Simulation summary

* ZnSiN2 (I-42d), (001)-plane biaxial strain: +1%: hybrid DFT (HSE06) computed energy band gap 4.53 eV
* Mo2WH3 (Cmcm): DFT (LDA) computed energy band gap 0.00 eV
* ordered In0.5Al0.5N (R-3m), (0001)-plane biaxial strain: +2.4%: DSH computed energy band gap 2.65 eV; vs observed: In0.5Al0.5N (alloy, wurtzite, P63mc): optical gap = 2.56 eV (film, sputtered on sapphire, degenerate n-type 10^20-10^21 cm-3, Burstein-Moss shifted)
* Au6LiAg (Cmmm), +1.5% uniaxial strain along [010]: HSE03+SOC computed energy band gap 0.00 eV